First-principles data

C₁₀H₂I₂O₂S₂ (space group P2₁/c, no. 14), P = 3 GPa by optB88-vdW => effective mass of electrons 2.39 mₑ
Nb₄W₅ (space group I4/mmm, no. 139), +3.6% axial strain in the [110] direction by HSE03 => density of electronic states g(E) within roughly 0.2 eV on either side of the Fermi level 0.529 states/eV per atom
CrPt5P (space group P4/mmm), spins ferromagnetic by DFT-PBEsol => average volume per atom 14.8 Å³/atom
V2IrNi2Si4 (space group P3m1), +2% uniaxial strain along [0001] by DFT-PBEsol => average volume per atom 14.2 Å³/atom
HfMnCoRh (space group F-43m, no. 216), uniaxial [001] strain of +1%, laterally clamped by rMS-RPBEl => density of electronic states g(E) within roughly 0.2 eV on either side of the Fermi level 0.382 states/eV per atom, average electron speed at the Fermi level 4.215 10⁵ m/s, DOS spin polarization near E_F 60.34 %, maximum spin magnetic moment on a single atom 3.827 μ_B
Nb₃CrN₄ (space group R-3m, no. 166) by DFT-PBEsol => calculated VBM–CBM gap 0.00 eV
AgIn₂Br₇ (space group R-3m, no. 166) by DFT-PBEsol => heat of formation -0.56 eV atom⁻¹
BaMn₂Pb₂ (space group I4/mmm, no. 139) by vdW-DF-cx => average volume per atom 26.2 Å³/atom